{"compound": "surface formed by adsorbing HCl on bare GaAs(110) at an areal density of 4.4 nm⁻²", "system": "surface area of 1.35 nm² per cell", "method": "r2SCAN+rVV10", "mean Bader charge per added hydrogen atom bonded to 1 As [e]": -0.14, "mean H-As bond length for added H bonded to 1 As [angstrom]": 1.502}
{"compound": "GeSe (amorphous)", "system": "reaction Ge-Ge + H2S → Ge-SH + H-Ge of one molecule with one Ge-Ge bond, at one typical 2.6 Å bond, attacked Ge bonded to 3 Se and 1 Ge, leaving Ge bonded to 2 Se and 1 Ge at 94° and 103° to the bond", "method": "transition-state theory on r2SCAN+rVV10", "remark": "not checked against measurements; a learned potential made the glass; other bonds change too; may be several orders of magnitude too high; the attacked bond doesn't fully break; no tunnelling or back reaction", "log₁₀ k_eff (effective rate per bond in s⁻¹, equilibrium with 1 bar gas, 25 °C)": -27.0}